Crystal & Space group & Case & experimental value & Theory & Remark & Result \\
\hline
RbCd4As3 & R-3m & - & - & r²SCAN + spin-orbit coupling & The undoped crystal's own electrons and holes change the coefficient by 10 μV/K or more up to 10¹⁹ per cm³ at 300 K, up to 10²⁰ at 600 K and up to 10²⁰ at 900 K, and the second set's often at heavier doping and lower temperature too. Those values, of which some even have their sign reversed, hang on the gap, and on giving electrons and holes the same relaxation time. r2SCAN usually makes a gap too narrow & S (undoped, τ ∝ 1/DOS, 300 K) -160 μV/K; S (undoped, τ ∝ 1/DOS, 600 K) -138 μV/K; S (undoped, τ ∝ 1/DOS, 900 K) -114 μV/K \\
Ca3GeN3 & R-3 & electrons & - & r²SCAN + spin-orbit coupling & The undoped crystal's own electrons and holes change the coefficient by 10 μV/K or more up to 10¹⁹ per cm³ at 900 K, and the second set's often at heavier doping and lower temperature too. Those values hang on the gap, and on giving electrons and holes the same relaxation time. r2SCAN usually makes a gap too narrow. HSE06 gives these bands a gap of 1.26 eV & Seebeck coefficient at 600 K and a carrier concentration of 1e+18 cm⁻³ -561 μV/K; Seebeck coefficient at 600 K and a carrier concentration of 1e+19 cm⁻³ -370 μV/K; Seebeck coefficient at 600 K and a carrier concentration of 1e+20 cm⁻³ -181 μV/K; Seebeck coefficient at 600 K and a carrier concentration of 1e+21 cm⁻³ -46 μV/K \\
CrP2 & C2/m & - & - & HSE06 + spin-orbit coupling & - & σ/τ at zero doping and T = 300 K 79 ×10¹⁸ per Ω m s; σ/τ at zero doping and T = 600 K 79 ×10¹⁸ per Ω m s; σ/τ at zero doping and T = 900 K 80 ×10¹⁸ per Ω m s \\
hexagonal Sr$_5$(O$_2$)(PO$_4$)$_3$ & P6$_3$/m, No. 176 & at T = 300 K & - & r²SCAN & - & 50% thermal conductivity accumulation frequency 48 cm⁻¹; 90% thermal conductivity accumulation frequency 201 cm⁻¹ \\
rhombohedral HfSe$_2$ & R-3m, No. 166 & - & HfSe2 (CdI2 type, P-3m1): electronic permittivity = 8.05 (in the basal plane, 298 K, infrared reflectance); HfSe2 (P-3m1): refractive index = 2.84 (at 589 nm, only one index listed) & HSE & - & high-frequency relative permittivity 8.29; real part of the refractive index 2.88; birefringence 0.919; reflectance R (hν < E$_g$) 0.235; electronic polarizability α$_e$ 13.1 Å³ per formula unit \\
tetragonal YBi$_2$O$_4$Cl & P4/mmm, No. 123 & electrons in the conduction band & - & r²SCAN + spin-orbit coupling & - & Seebeck coefficient at room temperature and a carrier concentration of 1e+18 cm⁻³ -350 μV/K; Seebeck coefficient at room temperature and a carrier concentration of 1e+19 cm⁻³ -166 μV/K; Seebeck coefficient at room temperature and a carrier concentration of 1e+20 cm⁻³ -48 μV/K \\
trigonal SrMnPtO$_6$ & P312, No. 149 & at T = 300 K & - & r²SCAN & - & lattice contribution to the thermal conductivity 6.1 W/m-K; phonon thermal conductivity of the isotopically pure crystal 6.2 W/m-K; polycrystalline lattice thermal conductivity (100 nm grain size) 4.5 W/m-K; lattice contribution to the thermal diffusivity 2.6 mm²/s; constant-volume volumetric heat capacity ρc_v 2.36 MJ/(m³ K); specific-heat-weighted anharmonic phonon linewidth in percent of frequency 1.4 \\
CuGaTe2 & R3m & at 300 K & - & r²SCAN+rVV10 & - & cubic anharmonic force as a percentage of the harmonic force at classical thermal displacements 23; percentage contribution of four-phonon processes to the scattering of heat-carrying phonons 15; 100 × κ$_C$/(κ$_P$ + κ$_C$) 1 \\
tetragonal CdZnGe$_2$As$_4$ & I-4, No. 82 & - & - & r²SCAN & - & electron polaron coupling constant α 0.030; electron-polaron binding energy E$_b$ 0.88 meV; conduction-band polaron mass 0.029 m_e; Fröhlich coupling constant α for holes 0.088; polaron binding energy for holes 2.5 meV; average longitudinal optical (LO) phonon energy 29 meV \\
orthorhombic WO$_2$F$_2$ & Cmcm, No. 63 & at T = 600 K & - & r²SCAN+rVV10 & - & 50% thermal conductivity accumulation frequency 110 cm⁻¹; 90% thermal conductivity accumulation frequency 816 cm⁻¹ \\
tetragonal CaCuRhF$_6$ & P4$_2$nm, No. 102 & - & - & r²SCAN & - & high-frequency relative permittivity 6.77; ε$_{ionic}$ 3.67; real part of the refractive index 2.60; birefringence 0.327; reflectance R (hν < E$_g$) 0.198; electronic polarizability α$_e$ 19.0 Å³ per formula unit \\
triclinic Ag$_6$SeSF$_2$ & P1, No. 1 & electrons in the conduction band & - & r²SCAN + spin-orbit coupling & The undoped crystal's own electrons and holes change the coefficient by 10 μV/K or more up to 10¹⁸ per cm³ at 900 K, and the second set's often at heavier doping and lower temperature too. Those values hang on the gap, and on giving electrons and holes the same relaxation time. r2SCAN usually makes a gap too narrow. HSE06 gives these bands a gap of 1.28 eV & Seebeck coefficient at 900 K and a carrier concentration of 1e+18 cm⁻³ -317 μV/K; Seebeck coefficient at 900 K and a carrier concentration of 1e+19 cm⁻³ -346 μV/K; Seebeck coefficient at 900 K and a carrier concentration of 1e+20 cm⁻³ -179 μV/K \\
triclinic KAlAs$_2$O$_7$ & P-1, No. 2 & electrons in the conduction band & - & r²SCAN + spin-orbit coupling & - & Seebeck coefficient at 600 K and a carrier concentration of 1e+18 cm⁻³ -497 μV/K; Seebeck coefficient at 600 K and a carrier concentration of 1e+19 cm⁻³ -301 μV/K; Seebeck coefficient at 600 K and a carrier concentration of 1e+20 cm⁻³ -127 μV/K \\
orthorhombic NaMgH$_3$ & Pnma, No. 62 & at T = 300 K & - & r²SCAN & - & phonon frequency below which 50% of the heat is carried for a grain size of 100 nm 94 cm⁻¹; phonon frequency below which 90% of the heat is carried for a grain size of 100 nm 421 cm⁻¹ \\
orthorhombic Ge$_2$SeS & Pmc2$_1$, No. 26 & - & - & r²SCAN and r²SCAN+rVV10 & signs depend on the cell's orientation & electronic part of the linear electro-optic coefficient r$_{33}$ -1.53 pm/V; electronic part of the linear electro-optic coefficient r$_{23}$ 0.11 pm/V; electronic part of the linear electro-optic coefficient r$_{42}$ 0.10 pm/V; electronic part of the linear electro-optic coefficient r$_{51}$ 0.20 pm/V; electronic part of the linear electro-optic coefficient r$_{13}$ 0.19 pm/V \\
orthorhombic Sr$_2$MnHfS$_5$ & Cmc2$_1$, No. 36 & - & - & r²SCAN and PBEsol+U & - & frequency of the strongest IR mode 142 cm⁻¹; absolute infrared intensity of the most intense band 886 km/mol; sum of infrared (IR) band intensities 3893 km/mol; frequency of the highest polar LO mode 360 cm⁻¹ \\